DFT results

1. trigonal I6TaV (P-31m): r2SCAN+U+rVV10 electron mass (in the ab plane) 2.6 m_e, electron mass (along c) 4.5 m_e
2. trigonal O6SbSrTe (P-31c): DFT-r2SCAN electron mass (in the ab plane) 0.88 m_e, electron mass (along c) 5.2 m_e
3. tetragonal Cd3Te4Zn (I-42m): r2SCAN+rVV10 electron mass (in the ab plane) 0.10 m_e, electron mass (along c) 0.11 m_e
4. orthorhombic InPaSe3 (Cmcm): r2SCAN+rVV10 electron mass (along a) 6.5 m_e, electron mass (along b) 13 m_e, electron mass (along c) 48 m_e